{"formula": "CdMgSe₄Zn₂", "sg": "I-4", "xc": "the study of doping limits (r2SCAN+rVV10, against HSE06's band edges)", "p-type doping limit above the valence-band top [eV]": -0.12, "n-type doping limit below the conduction-band bottom [eV]": -0.18, "higher doping limit [eV]": -0.12}
{"formula": "Mg₆Pd", "sg": "Cmcm", "case": "hydrogen interstitial", "xc": "DFT-r2SCAN", "change of the cell's net moment with one H atom added [μB]": 0.00}